Simulation summary

Within r2SCAN, Pt2 Si1 (I4/mmm, No. 139) (in tension along [001], other stresses relaxed) is found to have a length of the most stretched Pt–Pt bond at 0% tensile strain of 2.979 Å, a length of the most stretched Pt–Pt bond at 1% tensile strain of 3.009 Å, a length of the most stretched Pt–Pt bond at 2.5% tensile strain of 3.054 Å, a length of the most stretched Pt–Pt bond at 5% tensile strain of 3.128 Å, a length of the most stretched Pt–Pt bond at 7.5% tensile strain of 3.203 Å and a length of the most stretched Pt–Pt bond at 10% tensile strain of 3.277 Å.